orthorhombic WNb in Cmmm, at a pressure of 12 GPa | DFT (PBEsol) | density of states within about 0.2 eV of the Fermi level: 0.563 states/eV per atom
rock-salt LaS in Fm-3m | DFT-LDA | density of states within about 0.2 eV of the Fermi level: 0.466 states/eV per atom | mean Fermi velocity: 8.603 10⁵ m/s | shear modulus (Hill average): 41.21 GPa | Young's modulus (Hill average): 108.3 GPa | elastic constant C11: 235.7 GPa | elastic constant C12: 27.37 GPa
orthorhombic Ti2NbHfSi4 in Pmm2, at a pressure of 12 GPa | DFT (PBE) | density of states within about 0.2 eV of the Fermi level: 0.543 states/eV per atom
tetragonal Pd2Pt2Co3 in I4/mmm, at the lattice parameters of Co3Pt2Ni2 | DFT (PBE) | density of states within about 0.2 eV of the Fermi level: 1.140 states/eV per atom | spin polarisation near the Fermi level: -35.76 % | largest spin moment on one atom: 1.773 μB